Relaxed structures from a DFT study of Te on Ge's site at the 30° Shockley partial in Ge (Fd-3m)

They can include metastable forms and reference structures, such as a clean host or a free molecule. Learned potentials proposed many of the starting structures, and made any amorphous part.

The defect in the dipole's cell (Ge575Te, charge +1, net moment 1 μB), relaxed in r2SCAN:
576
Lattice="21.4749 -19.7064 0.976 20.3655 19.7064 -0.8394 0 0 16.0607" pbc="T T T"
Ge 12.514 9.421 -0.339
Ge 28.77 10.254 -0.275
Ge 17.225 6.144 -0.163
Ge 26.492 6.961 -0.179
Ge 19.528 9.415 -0.151
Ge 26.472 9.411 -0.194
Ge 14.854 10.231 -0.22
Ge 14.885 12.703 -0.2
Ge 17.278 3.686 -0.092
Ge 24.243 3.685 -0.069
Ge 24.187 6.138 -0.13
Ge 19.546 6.957 -0.132
Ge 21.847 10.232 -0.145
Ge 21.856 12.69 -0.118
Ge 17.227 13.506 -0.131
Ge 24.171 13.513 -0.144
Ge 17.296 15.965 -0.058
Ge 24.21 15.969 -0.08
Ge 21.941 2.859 -0.047
Ge 19.632 16.807 -0.031
Ge 19.743 -0.418 0.09
Ge 15.198 0.404 0.074
Ge 22.041 0.404 0.071
Ge 12.935 -0.43 0.152
Ge 12.97 -2.901 0.285
Ge 26.885 -2.866 0.272
Ge 29.316 -6.957 0.426
Ge 10.747 -6.303 0.459
Ge 31.656 -6.114 0.527
Ge 10.742 -3.896 0.457
Ge 31.615 -3.615 0.456
Ge 8.411 -7.022 0.586
Ge 6.145 -2.894 0.7
Ge 34.033 -3.03 0.834
Ge 6.208 -0.409 0.873
Ge 3.954 0.429 0.969
Ge 41.315 -0.428 1.104
Ge 39.037 0.43 1.148
Te 34.146 -0.307 1.18
Ge 4.237 2.887 1.197
Ge 6.606 3.687 1.278
Ge 6.649 6.154 1.366
Ge 34.548 3.735 1.475
Ge 34.582 6.188 1.529
Ge 8.998 6.937 1.579
Ge 11.345 10.263 1.641
Ge 13.713 6.135 1.746
Ge 29.956 7.01 1.685
Ge 29.943 9.449 1.7
Ge 9.603 -0.655 1.791
Ge 11.436 2.809 1.752
Ge 32.232 3 1.776
Ge 13.755 3.669 1.832
Ge 27.665 6.154 1.817
Ge 16.041 6.957 1.827
Ge 16.031 9.421 1.803
Ge 25.314 10.226 1.822
Ge 25.315 12.676 1.843
Ge 18.458 2.861 1.94
Ge 25.414 2.864 1.94
Ge 20.769 3.679 1.947
Ge 27.707 3.699 1.882
Ge 20.713 6.135 1.885
Ge 23.025 6.954 1.877
Ge 23.003 9.408 1.86
Ge 18.361 10.232 1.853
Ge 18.381 12.693 1.882
Ge 20.706 13.515 1.898
Ge 25.548 0.408 2.034
Ge 20.76 15.973 1.97
Ge 23.082 16.805 1.952
Ge 16.286 -0.42 2.134
Ge 23.248 -0.42 2.068
Ge 30.022 -0.402 2.07
Ge 11.751 0.382 2.132
Ge 18.584 0.407 2.094
Ge 18.775 -16.804 2.18
Ge 21.099 -15.981 2.163
Ge 21.143 -13.523 2.242
Ge 21.064 -3.692 2.21
Ge 16.421 -2.876 2.224
Ge 23.376 -2.874 2.217
Ge 16.524 -12.694 2.298
Ge 23.469 -12.707 2.259
Ge 16.521 -10.241 2.328
Ge 23.48 -10.246 2.293
Ge 18.834 -9.422 2.288
Ge 25.809 -9.435 2.343
Ge 18.809 -6.967 2.277
Ge 25.792 -6.972 2.324
Ge 14.172 -6.165 2.344
Ge 21.123 -6.148 2.267
Ge 14.129 -3.711 2.29
Ge 28.071 -3.688 2.325
Ge 28.121 -6.152 2.408
Ge 9.584 -3.011 2.431
Ge 30.391 -2.824 2.413
Ge 30.49 -10.283 2.51
Ge 11.895 -9.461 2.456
Ge 11.882 -7.022 2.479
Ge 32.835 -6.956 2.576
Ge 7.256 -6.217 2.611
Ge 7.279 -3.779 2.652
Ge 32.053 0.724 2.664
Ge 35.188 -6.18 2.774
Ge 7.582 0.374 2.796
Ge 35.251 -3.708 2.886
Ge 37.613 -2.904 2.927
Ge 2.843 -0.429 2.971
Ge 0.563 0.419 3.027
Ge 37.87 -0.442 3.121
Ge 7.805 2.822 3.268
Ge 35.639 0.479 3.365
Ge 35.692 2.955 3.461
Ge 10.177 6.079 3.623
Ge 33.429 7.005 3.563
Ge 10.175 3.582 3.685
Ge 31.082 3.902 3.747
Ge 31.086 6.307 3.714
Ge 12.512 6.935 3.725
Ge 12.515 9.42 3.679
Ge 28.787 10.238 3.738
Ge 26.503 6.968 3.832
Ge 26.478 9.418 3.819
Ge 14.852 10.236 3.797
Ge 14.876 12.709 3.826
Ge 14.951 2.853 3.884
Ge 28.857 2.89 3.897
Ge 17.272 3.678 3.925
Ge 24.249 3.682 3.944
Ge 17.219 6.138 3.853
Ge 24.198 6.138 3.883
Ge 19.541 6.953 3.883
Ge 19.528 9.412 3.863
Ge 21.847 10.232 3.869
Ge 21.864 12.691 3.893
Ge 17.215 13.516 3.888
Ge 24.182 13.513 3.868
Ge 24.231 15.971 3.929
Ge 21.947 2.86 3.966
Ge 17.271 15.978 3.97
Ge 19.609 16.807 3.988
Ge 19.791 -0.415 4.091
Ge 26.604 -0.421 4.111
Ge 15.075 0.401 4.121
Ge 22.088 0.406 4.072
Ge 28.862 0.417 4.058
Ge 22.227 -16.816 4.163
Ge 17.651 -15.967 4.219
Ge 24.566 -15.986 4.189
Ge 17.592 -3.696 4.232
Ge 24.551 -3.7 4.25
Ge 19.894 -2.87 4.206
Ge 12.77 -0.457 4.229
Ge 17.673 -13.51 4.289
Ge 24.621 -13.525 4.271
Ge 19.991 -12.697 4.26
Ge 26.961 -12.716 4.339
Ge 19.993 -10.24 4.293
Ge 15.367 -9.422 4.347
Ge 22.313 -9.426 4.297
Ge 15.344 -6.972 4.339
Ge 22.288 -6.969 4.285
Ge 24.609 -6.157 4.315
Ge 17.65 -6.15 4.286
Ge 12.973 -2.904 4.306
Ge 26.864 -2.868 4.295
Ge 13.069 -10.268 4.428
Ge 26.983 -10.247 4.365
Ge 29.326 -6.954 4.443
Ge 29.323 -9.437 4.489
Ge 10.701 -6.174 4.483
Ge 31.664 -6.1 4.543
Ge 10.686 -3.712 4.488
Ge 31.663 -3.606 4.483
Ge 8.408 -7.021 4.6
Ge 6.19 -2.926 4.704
Ge 6.408 -0.46 4.818
Ge 34.048 -2.86 4.868
Ge 4.108 0.408 4.932
Ge 41.217 -0.426 5.142
Ge 32.229 0.681 5.15
Ge 38.921 0.422 5.213
Ge 4.26 2.876 5.199
Ge 34.376 -0.422 5.268
Ge 6.621 3.678 5.272
Ge 6.659 6.148 5.37
Ge 34.576 3.805 5.507
Ge 34.589 6.238 5.557
Ge 9.004 6.936 5.589
Ge 32.275 3.052 5.682
Ge 29.939 9.464 5.746
Ge 11.345 10.267 5.656
Ge 11.407 2.791 5.781
Ge 13.703 6.122 5.766
Ge 27.655 6.162 5.841
Ge 16.034 6.948 5.842
Ge 29.943 7.03 5.758
Ge 16.03 9.414 5.815
Ge 25.313 10.223 5.837
Ge 13.739 3.651 5.852
Ge 27.69 3.709 5.894
Ge 20.716 6.135 5.897
Ge 23.027 6.953 5.887
Ge 23.003 9.406 5.872
Ge 18.36 10.229 5.864
Ge 18.383 12.691 5.889
Ge 25.311 12.671 5.863
Ge 20.71 13.514 5.907
Ge 30.188 -0.38 6.016
Ge 18.462 2.862 5.952
Ge 25.401 2.867 5.967
Ge 20.773 3.68 5.96
Ge 20.767 15.974 5.973
Ge 23.092 16.807 5.954
Ge 16.324 -0.422 6.099
Ge 23.205 -0.42 6.123
Ge 18.613 0.408 6.076
Ge 25.488 0.412 6.111
Ge 18.756 -16.813 6.211
Ge 21.084 -15.984 6.185
Ge 21.06 -3.692 6.229
Ge 16.426 -2.877 6.231
Ge 23.369 -2.874 6.237
Ge 21.133 -13.524 6.261
Ge 16.534 -12.675 6.314
Ge 23.46 -12.703 6.278
Ge 16.527 -10.227 6.346
Ge 23.478 -10.242 6.309
Ge 18.838 -9.415 6.307
Ge 18.809 -6.962 6.298
Ge 25.798 -6.965 6.339
Ge 21.121 -6.147 6.286
Ge 14.135 -3.714 6.311
Ge 28.087 -3.672 6.338
Ge 11.581 0.355 6.253
Ge 11.896 -9.466 6.442
Ge 25.809 -9.43 6.36
Ge 11.887 -7.028 6.44
Ge 14.178 -6.168 6.352
Ge 28.129 -6.142 6.419
Ge 30.418 -2.815 6.419
Ge 30.493 -10.284 6.525
Ge 32.834 -6.952 6.593
Ge 7.25 -6.224 6.632
Ge 9.553 -3.002 6.578
Ge 7.259 -3.789 6.699
Ge 35.18 -6.16 6.798
Ge 35.224 -3.688 6.889
Ge 2.898 -0.424 6.916
Ge 7.406 0.412 6.915
Ge 37.587 -2.888 6.959
Ge 0.609 0.419 6.983
Ge 37.75 -0.42 7.216
Ge 9.539 -0.65 7.251
Ge 35.454 0.457 7.336
Ge 7.77 2.846 7.299
Ge 35.664 2.922 7.478
Ge 10.169 6.083 7.641
Ge 33.425 7.026 7.59
Ge 10.158 3.59 7.705
Ge 31.125 6.196 7.727
Ge 12.507 6.936 7.741
Ge 12.515 9.42 7.691
Ge 31.134 3.744 7.752
Ge 26.471 9.414 7.837
Ge 14.855 10.232 7.808
Ge 28.768 10.259 7.759
Ge 14.885 12.702 7.826
Ge 14.965 2.852 7.896
Ge 28.855 2.901 7.9
Ge 17.279 3.685 7.937
Ge 17.226 6.143 7.866
Ge 24.185 6.14 7.902
Ge 19.547 6.956 7.896
Ge 26.489 6.965 7.853
Ge 19.529 9.414 7.876
Ge 21.848 10.231 7.883
Ge 21.858 12.689 7.908
Ge 17.224 13.512 7.895
Ge 24.173 13.511 7.883
Ge 24.212 15.968 7.945
Ge 29.021 0.451 8.015
Ge 21.937 2.86 7.986
Ge 24.238 3.687 7.965
Ge 17.289 15.973 7.968
Ge 19.629 16.806 7.995
Ge 19.738 -0.417 8.123
Ge 26.728 -0.412 8.094
Ge 15.201 0.404 8.104
Ge 22.033 0.405 8.107
Ge 22.239 -16.817 8.169
Ge 17.621 -15.976 8.242
Ge 24.578 -15.989 8.191
Ge 17.584 -3.692 8.25
Ge 19.885 -2.871 8.224
Ge 12.938 -0.43 8.182
Ge 17.664 -13.517 8.308
Ge 24.627 -13.528 8.277
Ge 19.983 -12.7 8.278
Ge 26.968 -12.725 8.347
Ge 19.994 -10.242 8.309
Ge 22.314 -9.425 8.314
Ge 22.294 -6.966 8.3
Ge 24.616 -6.151 8.329
Ge 17.638 -6.147 8.304
Ge 24.559 -3.692 8.263
Ge 12.971 -2.901 8.315
Ge 26.879 -2.865 8.307
Ge 26.985 -10.253 8.378
Ge 15.361 -9.424 8.366
Ge 15.333 -6.974 8.359
Ge 13.049 -10.235 8.452
Ge 29.323 -9.437 8.502
Ge 29.324 -6.953 8.457
Ge 10.748 -6.304 8.489
Ge 10.743 -3.897 8.487
Ge 31.662 -3.603 8.502
Ge 8.41 -7.018 8.617
Ge 31.659 -6.097 8.559
Ge 6.148 -2.896 8.726
Ge 34.035 -2.833 8.89
Ge 6.216 -0.411 8.89
Ge 3.965 0.43 8.981
Ge 41.309 -0.428 9.12
Ge 39.026 0.419 9.174
Ge 4.24 2.887 9.223
Ge 34.251 -0.381 9.34
Ge 6.608 3.687 9.306
Ge 6.65 6.154 9.395
Ge 34.562 3.777 9.526
Ge 34.584 6.215 9.57
Ge 8.999 6.938 9.608
Ge 29.946 7.03 9.728
Ge 29.938 9.464 9.74
Ge 11.347 10.264 9.669
Ge 9.602 -0.655 9.818
Ge 11.436 2.809 9.782
Ge 32.259 3.011 9.78
Ge 13.713 6.135 9.776
Ge 16.033 9.419 9.829
Ge 13.756 3.669 9.862
Ge 27.702 3.707 9.914
Ge 20.712 6.137 9.916
Ge 27.66 6.161 9.851
Ge 16.042 6.956 9.856
Ge 23.024 6.956 9.909
Ge 23.003 9.41 9.89
Ge 18.363 10.231 9.879
Ge 25.313 10.228 9.853
Ge 18.384 12.691 9.903
Ge 25.315 12.678 9.874
Ge 20.709 13.513 9.924
Ge 18.456 2.862 9.972
Ge 25.41 2.868 9.974
Ge 20.767 3.681 9.98
Ge 20.767 15.97 9.991
Ge 23.088 16.805 9.976
Ge 23.238 -0.418 10.107
Ge 30.084 -0.39 10.081
Ge 18.582 0.408 10.128
Ge 25.532 0.412 10.077
Ge 18.774 -16.815 10.213
Ge 21.096 -15.983 10.193
Ge 21.063 -3.691 10.241
Ge 23.374 -2.872 10.249
Ge 16.285 -0.419 10.167
Ge 11.75 0.382 10.162
Ge 21.141 -13.524 10.272
Ge 16.527 -12.682 10.333
Ge 23.468 -12.707 10.289
Ge 23.48 -10.246 10.324
Ge 18.837 -9.417 10.32
Ge 18.811 -6.963 10.308
Ge 21.123 -6.146 10.298
Ge 14.128 -3.709 10.321
Ge 16.42 -2.875 10.256
Ge 16.525 -10.233 10.361
Ge 25.81 -9.434 10.373
Ge 25.795 -6.97 10.354
Ge 14.172 -6.163 10.376
Ge 28.123 -6.149 10.436
Ge 28.078 -3.684 10.355
Ge 30.398 -2.821 10.431
Ge 32.239 0.646 10.39
Ge 30.493 -10.283 10.539
Ge 11.893 -9.454 10.491
Ge 11.881 -7.017 10.512
Ge 9.584 -3.011 10.46
Ge 32.843 -6.956 10.598
Ge 7.256 -6.216 10.644
Ge 7.279 -3.778 10.683
Ge 35.193 -6.172 10.796
Ge 7.58 0.374 10.824
Ge 35.249 -3.706 10.867
Ge 37.617 -2.9 10.957
Ge 2.869 -0.43 10.981
Ge 0.599 0.42 11.026
Ge 37.908 -0.441 11.167
Ge 35.655 0.411 11.233
Ge 7.804 2.821 11.296
Ge 35.707 2.891 11.468
Ge 33.428 7.016 11.599
Ge 10.174 3.582 11.714
Ge 10.177 6.078 11.652
Ge 31.091 6.296 11.738
Ge 12.516 9.42 11.706
Ge 31.099 3.889 11.754
Ge 12.512 6.935 11.755
Ge 14.855 10.233 11.824
Ge 28.785 10.243 11.776
Ge 14.883 12.703 11.839
Ge 14.949 2.854 11.915
Ge 28.868 2.894 11.915
Ge 17.218 6.139 11.884
Ge 24.196 6.141 11.916
Ge 19.54 6.955 11.914
Ge 26.5 6.971 11.865
Ge 19.527 9.413 11.893
Ge 26.476 9.421 11.852
Ge 21.846 10.233 11.9
Ge 21.863 12.692 11.923
Ge 17.225 13.507 11.912
Ge 24.181 13.514 11.899
Ge 21.946 2.862 11.998
Ge 17.271 3.679 11.956
Ge 24.247 3.685 11.976
Ge 17.292 15.966 11.978
Ge 24.231 15.972 11.959
Ge 19.628 16.804 12.012
Ge 19.788 -0.414 12.126
Ge 26.639 -0.413 12.129
Ge 22.084 0.408 12.109
Ge 28.906 0.424 12.061
Ge 22.236 -16.816 12.186
Ge 17.644 -15.976 12.245
Ge 24.572 -15.984 12.216
Ge 19.893 -2.869 12.237
Ge 15.072 0.401 12.153
Ge 17.676 -13.519 12.318
Ge 24.625 -13.524 12.299
Ge 19.991 -12.698 12.29
Ge 19.994 -10.241 12.323
Ge 22.314 -9.425 12.327
Ge 22.29 -6.968 12.315
Ge 24.612 -6.155 12.344
Ge 17.65 -6.148 12.317
Ge 17.592 -3.695 12.263
Ge 24.554 -3.697 12.279
Ge 12.971 -2.903 12.338
Ge 26.868 -2.863 12.32
Ge 12.766 -0.456 12.261
Ge 26.964 -12.715 12.368
Ge 26.986 -10.245 12.394
Ge 15.367 -9.419 12.378
Ge 15.344 -6.97 12.371
Ge 13.068 -10.26 12.464
Ge 29.326 -9.435 12.517
Ge 29.332 -6.952 12.468
Ge 10.699 -6.171 12.516
Ge 10.683 -3.709 12.52
Ge 31.683 -3.606 12.497
Ge 8.406 -7.017 12.636
Ge 31.671 -6.099 12.563
Ge 6.189 -2.925 12.735
Ge 6.407 -0.459 12.849
Ge 34.081 -2.865 12.865
Ge 4.107 0.408 12.962
Ge 32.324 0.64 12.968
Ge 41.304 -0.432 13.148
Ge 34.473 -0.432 13.193
Ge 39.043 0.421 13.188
Ge 4.261 2.877 13.229
Ge 6.621 3.678 13.303
Ge 6.659 6.148 13.4
Ge 34.589 3.78 13.497
Ge 34.594 6.218 13.577
Ge 9.005 6.937 13.618
Ge 32.298 2.988 13.657
Ge 11.347 10.267 13.684
Ge 11.405 2.791 13.812
Ge 13.701 6.123 13.796
Ge 29.951 7.014 13.786
Ge 16.029 9.415 13.846
Ge 29.942 9.453 13.777
Ge 13.737 3.651 13.883
Ge 27.699 3.706 13.915
Ge 20.714 6.137 13.929
Ge 27.658 6.16 13.869
Ge 16.033 6.949 13.874
Ge 23.026 6.954 13.92
Ge 23.001 9.408 13.904
Ge 18.36 10.228 13.896
Ge 25.312 10.224 13.87
Ge 18.385 12.689 13.919
Ge 25.309 12.673 13.896
Ge 20.711 13.513 13.94
Ge 30.277 -0.363 13.982
Ge 18.461 2.863 13.984
Ge 25.409 2.867 13.993
Ge 20.771 3.681 13.992
Ge 20.77 15.972 14.005
Ge 23.094 16.808 13.987
Ge 16.322 -0.422 14.131
Ge 23.221 -0.419 14.149
Ge 18.61 0.409 14.108
Ge 25.512 0.411 14.13
Ge 18.778 -16.814 14.227
Ge 21.098 -15.98 14.211
Ge 21.142 -13.521 14.288
Ge 16.535 -12.68 14.339
Ge 23.467 -12.7 14.307
Ge 23.482 -10.239 14.339
Ge 18.838 -9.416 14.336
Ge 18.81 -6.963 14.328
Ge 21.122 -6.147 14.316
Ge 14.134 -3.714 14.342
Ge 21.062 -3.691 14.258
Ge 16.425 -2.877 14.262
Ge 23.372 -2.873 14.265
Ge 11.575 0.356 14.285
Ge 16.527 -10.231 14.374
Ge 25.813 -9.427 14.389
Ge 25.802 -6.961 14.367
Ge 14.177 -6.168 14.383
Ge 28.135 -6.138 14.444
Ge 28.092 -3.667 14.361
Ge 30.425 -2.804 14.415
Ge 11.895 -9.465 14.476
Ge 11.886 -7.027 14.473
Ge 30.494 -10.283 14.553
Ge 32.837 -6.951 14.615
Ge 9.55 -2.999 14.611
Ge 7.247 -6.221 14.666
Ge 7.256 -3.785 14.733
Ge 35.192 -6.179 14.819
Ge 35.262 -3.706 14.866
Ge 37.629 -2.907 14.975
Ge 2.909 -0.424 14.957
Ge 0.625 0.417 15.022
Ge 7.397 0.413 14.952
Ge 35.716 0.467 15.107
Ge 37.933 -0.455 15.179
Ge 9.532 -0.648 15.286
Ge 7.768 2.846 15.331
Ge 35.694 2.916 15.47
Ge 33.43 7.01 15.609
Ge 10.156 3.59 15.737
Ge 10.168 6.084 15.673
Ge 31.141 6.156 15.744
Ge 31.153 3.688 15.754
Ge 12.506 6.937 15.772
Ge 14.964 2.853 15.927
Ge 28.86 2.896 15.923
Ge 29.072 0.451 16.005
Ge 26.764 -0.414 16.107
Ge 22.243 -16.817 16.198
Ge 24.58 -15.989 16.223
Ge 17.641 -15.972 16.257
Ge 17.672 -13.514 16.332
Ge 24.628 -13.528 16.308
Ge 19.99 -12.698 16.306
Ge 19.996 -10.24 16.338
Ge 22.316 -9.423 16.344
Ge 22.296 -6.964 16.329
Ge 17.638 -6.149 16.334
Ge 17.584 -3.694 16.28
Ge 24.562 -3.69 16.291
Ge 19.886 -2.872 16.253
Ge 26.969 -12.725 16.378
Ge 26.985 -10.253 16.408
Ge 15.36 -9.429 16.394
Ge 15.333 -6.978 16.388
Ge 24.619 -6.15 16.358
Ge 13.051 -10.247 16.48
Ge 29.323 -9.441 16.531
